DFT results

| compound | symmetry | theory | remark | bulk modulus B0 [GPa] |
|---|---|---|---|---|
| B2 HfCo | Pm-3m | r²SCAN | not the ground state | 153 |